Computed values

Calculations on argon at the Σ9 (114)[1-10] symmetric tilt grain boundary in bcc molybdenum (substituting for Mo 1.4 Å from the boundary plane, one solute atom per 0.84 nm²) with r2SCAN meta-GGA (remark: this method missed its lab check) yield a segregation energy ΔE_seg from a bulk Mo substitutional site (negative if bound) of -2.30 eV.